{"formula": "AgNbWO6", "sg": "P-421m", "xc": "HSE", "ρ [g/cc]": 6.873, "average nearest-neighbor distance [angstrom]": 1.908, "unit-cell edge length a [angstrom]": 4.722, "c [angstrom]": 10.42, "⟨d_NN⟩ (Ag site, 6-fold coordination) [angstrom]": 2.569}
{"formula": "C4H9Cl2F3O3PSeSb", "sg": "#14", "xc": "r2SCAN+D3(BJ)", "ρ [g/cc]": 2.302, "average nearest-neighbor distance [angstrom]": 1.414, "unit-cell edge length a [angstrom]": 10.90, "c [angstrom]": 12.20}
{"formula": "PbLiSeF", "sg": "#129", "xc": "GGA-PBEsol", "ρ [g/cc]": 6.944, "average nearest-neighbor distance [angstrom]": 2.537, "unit-cell edge length a [angstrom]": 4.064, "c [angstrom]": 9.039, "⟨d_NN⟩ (Pb site, 4-fold coordination) [angstrom]": 2.522}
{"formula": "Hf2VS2Se4", "sg": "#156", "xc": "rev-vdW-DF2", "ρ [g/cc]": 6.524, "average nearest-neighbor distance [angstrom]": 2.560, "unit-cell edge length a [angstrom]": 3.598, "c [angstrom]": 17.89, "⟨d_NN⟩ (V site, 6-fold coordination) [angstrom]": 2.491}
{"formula": "MoCr4Al", "sg": "#216", "case": "uniaxial strain ε = -0.75% along [110]", "xc": "r²SCAN", "ρ [g/cc]": 7.256, "average nearest-neighbor distance [angstrom]": 2.501, "shortest center-to-vertex distance in the Al coordination polyhedron [angstrom]": 2.773, "distance from Al to its farthest first-shell neighbor [angstrom]": 2.916, "average lateral strain [%]": 0.227}
{"formula": "WV2CN2", "sg": "#139", "xc": "GGA-PBEsol", "ρ [g/cc]": 9.857, "average nearest-neighbor distance [angstrom]": 2.054, "unit-cell edge length a [angstrom]": 2.966, "c [angstrom]": 12.48, "⟨d_NN⟩ (W site, 6-fold coordination) [angstrom]": 2.104}
{"formula": "CdZn3SSe3", "sg": "#8", "xc": "r²SCAN", "ρ [g/cc]": 5.148, "average nearest-neighbor distance [angstrom]": 2.423, "unit-cell edge length a [angstrom]": 13.40, "b-axis lattice constant [angstrom]": 4.020, "c [angstrom]": 7.024, "β angle of the conventional unit cell [deg]": 100.0}
{"formula": "Mg5Ag3", "sg": "Cmmm", "xc": "r²SCAN", "ρ [g/cc]": 4.930, "average nearest-neighbor distance [angstrom]": 2.860, "unit-cell edge length a [angstrom]": 6.743, "b-axis lattice constant [angstrom]": 9.450, "c [angstrom]": 4.706, "average first-shell bond length around the Ag site [angstrom]": 2.937}